DFT results

Task: estimate the r2SCAN meta-GGA result for monoclinic Ag₃Ca₂Ge₂ (C2/m).
Answer: ε_1 at 633 nm -2.2 and dielectric loss factor ε″ at 633 nm wavelength 17

Task: estimate the r2SCAN meta-GGA result for rhombohedral PtPd₄ (R3̄m).
Answer: reflectance at 450 nm 70 %, reflectance at 550 nm 72 %, reflectance at 633 nm 75 % and reflectance at 650 nm 76 %

Task: estimate the r2SCAN meta-GGA result for hexagonal Hf₅Y (P6̄2m).
Answer: unscreened intraband plasma energy 3.24 eV, lowest unscreened intraband plasma energy over electric-field directions 2.82 eV, first (lowest) plasmon energy 8.65 eV, solar absorptance at zero transmittance 43 %, visible light transmission (VLT) through a 10 nm film 20 % and width of the energy range where the principal components of Re ε differ in sign 0.00 eV

Task: estimate the r2SCAN+rVV10 shifted to the HSE06 gap result for rhombohedral LiGe₃SbTe₅ (R3m).
Answer: refractive index in the long-wavelength limit 5.47, high-frequency relative permittivity 29.9, index of refraction n for 589 nm light 6.26, long-wavelength birefringence 0.517, refractive-index anisotropy at 589 nm 2.060 and threshold energy for direct absorption of 1 per micrometer 1.07 eV

Task: estimate the r2SCAN meta-GGA result for monoclinic OsGe₂ (C2/m).
Answer: compression modulus 181 GPa

Task: estimate the r2SCAN shifted to the HSE06 gap result for trigonal Pd₂AgS₃ (P3̄m1).
Answer: refractive index perpendicular to the c axis at 589 nm 3.48 and n (E ∥ c, λ = 589 nm) 4.76

Q: What does r2SCAN + spin-orbit coupling give for trigonal AlSrIO₆ (P3̄1c)?
A: The band gap E_g including spin-orbit coupling (r2SCAN) is 3.78 eV.

Q: What does r2SCAN shifted to the HSE06 gap give for monoclinic ErDy₂Li₃S₆ (C2/m)?
A: The refractive index along c* at a wavelength of 589 nm is 2.36, the index of refraction along a at a wavelength of 589 nm is 2.48 and the RI at 589 nm (along b) is 2.48.

Task: estimate the r2SCAN meta-GGA result for YScPtGa (Amm2).
Answer: E_f -0.98 eV atom⁻¹

Q: What does r2SCAN meta-GGA give for Nb6VMo (I4/mmm)?
A: The N_4d(E_F) of Nb in states/(eV·Nb atom) is 0.96, the N_3d(E_F) of V in states/(eV·V atom) is 1.23 and the N_4d(E_F) of Mo in states/(eV·Mo atom) is 0.64.

Q: What does r2SCAN meta-GGA give for monoclinic Ga₂Rh₄La₃ (C2/m)?
A: The plasma energy is 3.34 eV, the root-mean-square Fermi velocity is 4.02 ×10⁵ m/s, the ρ_0λ product is 19.0 ×10⁻¹⁶ Ω m², the lowest free-carrier plasma energy is 2.50 eV, the ħω_p (max) is 4.20 eV and the product of resistivity and electron mean free path along the most favourable axis is 13.5 ×10⁻¹⁶ Ω m².

Q: What does r2SCAN meta-GGA give for orthorhombic Zn₂AuSr₂ (Amm2)?
A: The closest Au–Zn contact distance is 2.71 Å, the closest Zn–Zn contact distance is 2.77 Å, the closest Sr–Zn contact distance is 3.20 Å and the closest Sr–Au contact distance is 3.22 Å.